## the reaction Mo(C6H6)(CO)3* → Mo(cyclo[CCHCHCHCHCH])(CO)3* + H* on Mo(110) precovered with 9.1 NH per nm², 1.75 nm² cell
harmonic transition-state theory on optB88-vdW//rev-vdW-DF2 results
remark: the same calculation in rev-vdW-DF2 missed its lab check on clean surfaces' barriers; the barrier may be too high, as the path starts above the reactants' lowest state; counts from the reactant's rearranged layer; the top may be too high, as its layer is in a higher form than the reactant's; may be too fast, as any rise to the separated fragments isn't counted
log10 of the reaction probability per collision from the gas (300 °C, if the layer doesn't block it): 0.0

## reaction CoCp(CO)2* → Co(CO)2* + (Cp)* on Si-terminated CoSi2(111) precovered with 8.1 H per nm², 1.49 nm² cell
harmonic transition-state theory on RPBE//rev-vdW-DF2 results
remark: the layer has a lower arrangement that the search missed; DFT didn't follow the whole path; may be too fast, as any rise to the separated fragments isn't counted
log10 of the reaction probability per collision from the gas (300 °C, if the layer doesn't block it): -13.1

## amorphous In-Ga-Zn-O (In:Ga:Zn = 2:1:3), O atom (of a hydroxyl; neighbours Zn at 2.03 Å (which has 3 O), Zn at 2.10 Å (3 O), Zn at 2.10 Å (4 O); H at 1.010 Å; 1.01 Å from the defect) at interstitial H (charge -1; as a hydroxyl; nearest metals Zn at 2.5 Å, Ga at 2.7 Å, Zn at 2.7 Å, In at 2.9 Å and In at 2.9 Å)
LAK on r2SCAN geometries results
remark: such values missed their lab check; a learned potential made the glass; it may ionize in a larger cell; metals trap two of the electrons, and in HSE06 such forms are almost never as stable as charge +1; includes a lasting rearrangement of the glass
quadrupole coupling C_Q of ¹⁷O: -4.78 MHz
field-gradient asymmetry η: 0.29

## a-SiO2 (4.1 OH/nm²), band of the bend of OH bonded to Hf (mixed with the torsion of OH bonded to Si; one mode per cell) at the reacting site before the step O-H* + O-Hf(OH)3* → (O)2Hf(OH)2* + H2O (earlier: HfCl4 binds at O-H and loses Cl as HCl, then H2O replaces the grafted group's Cl with OH, releasing HCl (three times)), 1.5 nm² cell
r2SCAN+rVV10 results
remark: one small patch, and a learned potential made the glass; less sure, as it couples to atoms that were held
share of the named motion in the band: 59 %

## 4H-silicon carbide, Mg_Si-N_C, 4H polytype, charge +1, spin 1, on the hexagonal site of C and the quasi-cubic site of Si, about Cs symmetry
r2SCAN on HSE06 geometries results
remark: such values missed their lab check; not corrected for spin contamination
zero-field splitting D (spin-spin part only): 1409 MHz
size of the zero-field splitting E (spin-spin part only): 173 MHz

## Al-Mo co-doped m-Hf0.5Zr0.5O2 (P21/c), 12.5 cat% Al and 6.25 cat% Mo, stress-free, one quasi-random Hf13Zr13Al4Mo2O64 cell
r2SCAN+rVV10 results
remark: not checked against measurements
energy relative to the polar Pca21 phase: -50.0 meV per formula unit

## silver interstitial in amorphous Ga2O3, charge +2, mean over cells' lowest sites
r²SCAN results
remark: this method missed its lab check; a learned potential made the glass
distance from Ag to its nearest atom: 2.08 Å

## periclase (magnesium oxide), B_Mg-B_Mg, charge +1, spin 1/2, about C2 symmetry, nucleus: O with 6 Mg at 2.01 to 2.15 Å, 4.04 Å from the atom with the most spin, mean of 2 alike
DD-PBE0 on HSE06 geometries results
remark: this charge is never the stable one
isotropic ¹⁷O hyperfine coupling a: -1.22 MHz
axial ¹⁷O hyperfine coupling b (A∥ = a + 2b): -0.35 MHz
quadrupole coupling eQVzz/h of ¹⁷O: -0.33 MHz
net spin on the atom (in its Voronoi cell): 0.002 electrons

## a-HfO2 (6.7 OH/nm²), band of the antisymmetric Hf-O stretch of O bonded to two Hf (mixed with the antisymmetric Hf-O stretch of OH bonded to two Hf; one mode per cell) at the reacting site after the step O-H* + O-HfCl3* → (O)2HfCl2* + HCl (earlier: HfCl4 binds at O-H and loses Cl as HCl), 1.2 nm² cell
GGA-PBEsol results
remark: not checked against measurements; one small patch, and a learned potential made the glass; the product may have lower forms
infrared intensity (per cell, field normal to the surface): 51 km/mol

## bare Ag(111), ordered monolayer of the amine C18H39N (R-NH2 → RNH2*, R = octadecyl), 3.97 molecules per nm², 2 per cell
rev-vdW-DF2 results
remark: not every molecule is bonded to the surface
number of gauche bonds in the tails: 0 per cell
mean number of bonds to the surface: 0.5 per molecule
bond length from the molecule's N to the surface's Ag: 2.40 Å

## aqueous reduction reaction [PtCl(OH)5]²⁻ + 2 H⁺ + 2 e⁻ ⟶ [PtCl(OH)3]²⁻ + 2 H2O
ωB97M-V/SMD//B3LYP-D4 with 12 explicit outer waters plus a DLPNO-CCSD(T) correction found without them results
remark: the method's mean absolute error on like measurements is 0.08 V
standard reduction potential vs SHE: 0.87 V

## clean (111) face of In2O3 in the bixbyite structure, etch step ClF3(g) → ClF2 (on 1 In and 1 O) + F (on 2 In) (ClF3 breaking its Cl-F bond), 1.78 nm² cell
RPBE//r2SCAN+rVV10 results
remark: not checked against measurements; a lower path may exist
reverse barrier: 2.31 eV

## diamond-cubic Ge (space group Fd-3m), In on Ge's site next to P on Ge's site, in its lowest form at each charge
HSE results
relaxation volume (charge 0): 6.1 Å³
slope of the formation energy with tensile biaxial strain in the (001) plane (charge 0): -36 meV/%
slope of the formation energy with tensile strain under uniaxial stress along [110] (charge 0): -17 meV/%

## transition state of phosphorus in-diffusion at the silicon-terminated PtSi(011) surface, axes b < a < c, 1.3 P atoms/nm², between its most stable site up to 2.37 Å deep and that 2.37 to 4.73 Å deep
rev-vdW-DF2 results
remark: the saddle leads to a state with a displaced host atom
largest displacement of a host atom: 1.07 Å
strain energy of the host lattice: 4.48 eV

## In-Ga-O in the amorphous phase (In:Ga at. ratio 1:5), Ga atom (neighbours O at 1.86, 1.89 and 1.90 Å; H at 1.54 Å; nearest metal Ga at 3.09 Å; 1.54 Å from the defect) at an O vacancy holding one H (charge -1; as H on metal; the missing O was bonded to 3 Ga; nearest metals Ga at 1.7 Å, Ga at 1.8 Å, Ga at 2.2 Å, In at 3.2 Å and Ga at 3.4 Å)
LAK ΔSCF on r2SCAN geometries results
remark: not checked against measurements; a learned potential made the glass; metals trap two of the electrons, and in HSE06 such forms are almost never as stable as charge +1; without the cell's charged background, about 0.2 eV higher per unit of positive charge
core-level Ga 2p binding-energy shift (relative to its element's mean in the defect-free film): 0.22 eV

## tantalum diboride (TaB2) (space group P6/mmm, #191), Nb_i center
PBEsol on r2SCAN geometries results
remark: not checked against measurements; it pushes an atom of Ta off its site
solution energy (against bulk Nb): 11.50 eV